Relaxed structures from a DFT study of a free-standing (110) film of 8 cation layers cut from tetragonal (P42/nmc) HfO2; indexed on a 3.6 × 3.6 × 5.2 Å cell, in-plane lattice relaxed, with areas as cut, bare

They can include metastable forms, forms that only their symmetry keeps from distorting, and reference structures, such as a clean host or a free molecule. Many lattices were held, and may come from another functional. Learned potentials proposed many of the starting structures, and made any amorphous part.

A film (16 Hf and 32 O atoms), relaxed in r2SCAN+rVV10 with the lattice free:
48
Lattice="5.016 -0.0146 0 -0.0149 5.051 0 0 0 34" pbc="T T F"
O 3.77 1.309 7.029
O 1.256 3.842 7.024
Hf 2.513 0.045 7.984
Hf 0.001 2.578 7.983
O 1.278 1.333 8.941
O 3.79 3.863 8.92
O 3.79 1.341 9.604
O 1.277 3.855 9.597
Hf 4.989 0.002 10.551
Hf 2.465 2.53 10.633
O 3.692 3.903 11.642
O 1.242 1.182 11.653
O 3.695 1.379 12.106
O 1.227 3.696 12.095
Hf 2.476 0.006 13.161
Hf 4.978 2.526 13.178
O 1.257 1.436 14.311
O 3.672 3.624 14.304
O 3.716 1.068 14.568
O 1.213 3.991 14.559
Hf 2.467 2.53 15.678
Hf 4.986 -0.002 15.752
O 1.212 1.079 16.99
O 3.718 1.507 16.995
O 1.21 3.553 16.983
O 3.716 3.984 16.982
Hf 2.477 0.006 18.207
Hf 4.972 2.53 18.307
O 3.719 1.071 19.429
O 1.178 4.02 19.399
O 1.161 1.458 19.673
O 3.74 3.624 19.654
Hf 4.984 -0.003 20.807
Hf 2.475 2.522 20.814
O 1.164 3.677 21.847
O 3.73 1.35 21.896
O 1.193 1.138 22.343
O 3.744 3.863 22.311
Hf 4.977 2.528 23.327
Hf 2.5 -0.005 23.42
O 1.458 3.532 24.317
O 3.9 1.117 24.387
O 3.918 3.642 25.041
O 1.41 1.042 25.099
Hf 2.558 2.452 25.977
Hf 0.014 5.003 26.041
O 1.309 3.693 26.922
O 3.82 1.192 26.976
